Calculations on ordered BaSe₀.₅S₁.₅ (P1) with HSE06 (remark: doubtful: it includes the strain energy of another functional's geometry) yield an alloy formation enthalpy from the C2/c parent compounds BaS₂ and BaSe₂ of 10.93 meV per atom.

Calculations on BaSeS (Cc) with HSE06 (remark: doubtful: it includes the strain energy of another functional's geometry) yield an alloy formation enthalpy from the C2/c parent compounds BaS₂ and BaSe₂ of 22.12 meV per atom.